First-principles data

[r2SCAN+rVV10] P63mc InN(11-20) on Fm-3m NaBr(100): W_sep = 0.989 J/m², shortest film–substrate distance = 2.36 Å, dipole-induced potential shift at the interface = 0.935 eV
[r2SCAN+rVV10 with HSE06 band edges] β-BeO₂H₂ (001)/tetragonal CaO₂ (001): valence band step from CaO₂ to BeO₂H₂ = -0.889 eV, conduction band step from CaO₂ to BeO₂H₂ = 1.60 eV
[r2SCAN+rVV10] 6H SiC (10-10) deposited on tetragonal CuAlS₂ (101): shortest film–substrate distance = 1.87 Å, dipole-induced potential shift at the interface = -0.0864 eV
[r2SCAN+rVV10 with HSE06 band edges] P42/nmc HfO2(001) on Fm-3m CaS(100): valence band step from CaS to HfO₂ = -2.99 eV, conduction band step from CaS to HfO₂ = -0.0817 eV
[r2SCAN] WC-type NbN: work of adhesion to GaN(10−10) (r2SCAN) = 2.92 J/m², r2SCAN wetting ratio W_a/W_c on GaN(10−10) substrates = 0.51
[r2SCAN+rVV10] Ag (100)/1L α-In₂Se₃ (octahedral In down) junction: rigid work of separation = 0.920 J/m², sheet-to-surface distance = 2.40 Å, work function Φ of the contact = 4.30 eV, vacuum level shift on adding the 2D layer = -0.425 eV
[r2SCAN with HSE06 band edges] MoN on top of CdTe (001) (remark: this method failed a lab check: a barrier's change between two contacts on one III–V crystal; this method failed a lab check: a barrier's change between two nitrides or other such compounds on Si or Ge): φ_Bn = 0.483 eV, φ_Bp = 0.760 eV
[r2SCAN+rVV10] tetragonal HfSiS (001) deposited on hexagonal C (0001): W_sep = 0.347 J/m², shortest film–substrate distance = 3.44 Å, CPD = 0.456 eV
[r2SCAN+rVV10] CdCl2 on WSi2N4: E_b = 14.3 meV/Å^2, separation between the two sheets = 3.27 Å, interface dipole (ID) = 0.00786 eV
[r2SCAN+rVV10 with HSE06 band edges] Fm-3m CaTe(100) on Pmn21 Cu2MgSiS4(010): valence band step from Cu₂MgSiS₄ to CaTe = 1.02 eV, conduction band step from Cu₂MgSiS₄ to CaTe = -0.0646 eV
[r2SCAN+rVV10 with HSE06 band edges] scheelite-type SrZnF₄ (101)/tetragonal CuInS₂ (101): valence band step from CuInS₂ to SrZnF₄ = -4.21 eV, conduction band step from CuInS₂ to SrZnF₄ = 2.26 eV
[r2SCAN+rVV10] fcc Ag (111) deposited on monoclinic ScAl₃N₄ (010) [wurtzite (11-20)] (remark: this method failed a lab check: work of separation): W_sep = 1.10 J/m²
[r2SCAN] Cr on top of SiGe (100): interface energy E_int = 1.05 J/m²
[a dielectric-dependent hybrid + SOC] AgNbO₃/BiAl₀.₂₅Sc₀.₇₅O₃ heterojunction, (001) orientation, at the in-plane lattice constant of SrTiO₃: valence band step from BiAl₀.₂₅Sc₀.₇₅O₃ to AgNbO₃ = -0.00180 eV, calculated bandgap of AgNbO₃ = 2.18 eV, calculated bandgap of BiAl₀.₂₅Sc₀.₇₅O₃ = 3.41 eV
[r2SCAN+rVV10 with HSE06 band edges] TiAl(101) on Sc2O3(110) (bixbyite structure): φ_Bn = 1.17 eV
[r2SCAN+rVV10] Au (001) in contact with YTaO₄ (−111) (M′-fergusonite structure): separation between the metal and substrate slabs = 2.09 Å